Mn₅Sn₃Zr₂ (#25) was studied in r2SCAN, where its volume equals 20.4 Å³ per atom. Within revTPSS, BeFe₂Ir (#74) is found to have a formation energy of -0.12 eV per atom. Within r2SCAN, H₆Mg₂Mn (#225) is found to have a density of 2.67 g/cm³, an energy above competing phases of 31 meV/atom, a cohesive energy of 2.50 eV/atom and a states at Fermi level of 0.05 per eV per atom. Within AFQMC on cohesion (against r²SCAN), Cu₃S₃TlZn (#25) is found to have a correction by AFQMC to the cohesive energy of -0.01 eV per atom. AlBiNi₂O₆ (#146) was studied in r²SCAN+U+rVV10, where its formation energy equals -1.67 eV per atom. Within r2SCAN, CuO₆Sc₃ (#148) is found to have a density of 4.32 g/cm³, an energy above competing phases of 40 meV/atom and a cohesive energy of 6.31 eV/atom. KNaO₆Tc₂ (#123) was studied in r2SCAN, where its shear modulus equals 112 GPa and its Young's modulus equals 284 GPa. Within r2SCAN, Co₃IrS₈Zn₂ (#166) is found to have a shear modulus of 60 GPa and a Young's modulus of 154 GPa. Within PBEsol, Cr5CoGa3 (I4mm) (remark: the magnetic order is undecided) is found to have a net magnetic moment of 0.00 μB per atom. Ag₂Ba₂Bi₂PbTe₄ (#164) was studied in r²SCAN+rVV10, where its density equals 6.83 g/cm³, its energy above competing phases equals 80 meV/atom, its cohesive energy equals 3.46 eV/atom and its states at Fermi level equals 0.04 per eV per atom. AgSiTe₂ (#2) was studied in r²SCAN+rVV10, where its volume equals 30.7 Å³ per atom. Within HSE06, Sr3Mn2Sc2As2O5 (I4/mmm) is found to have a theoretical band gap of 1.79 eV. Be₁₃C₅N₂ (#119) was studied in r2SCAN, where its volume equals 6.8 Å³ per atom. Ni₂SSe (#11) was studied in r²SCAN+rVV10, where its density equals 6.15 g/cm³, its energy above competing phases equals 17 meV/atom, its cohesive energy equals 4.32 eV/atom and its states at Fermi level equals 0.50 per eV per atom. Fe₂MgNi₂Se₇Sn₂ (#71) was studied in r²SCAN+rVV10, where its volume equals 21.9 Å³ per atom. Within HSE06, O₅Sr₃V (#140) (remark: the magnetic order is undecided) is found to have a largest atomic moment of 0.75 μB, a magnetisation of 0.09 T and a lead of parallel spins over the best other order of 0.0 meV per magnetic atom.